Calculated properties

Formula  Space group  System  Method  Remark  Calculated electronic band gap [eV]
WCo  Pmma  -0.75% biaxial strain in the (001) plane  PBEsol  -  0.00
TaZn2  No. 139  -  HSE06  -  0.00
Li3PS4  P-43m  -  PBEsol  -  1.31
CoPt2Pd  No. 2  -  PBEsol  -  0.00
Mg2CuGaSe4  No. 121  in the unit cell of Mg2CuGaS4  LDA  -  1.71
AgZnInSe3  No. 8  -  evGW0@r2SCAN  -  0.79
ordered Hf0.25Zr0.5Ti0.25O2  No. 44  -  HSE06  -  4.16
Mg2ScWS3O3  No. 1  -  OFR2  doubtful: a missing or small moment may come from starting with too little spin, or none  0.00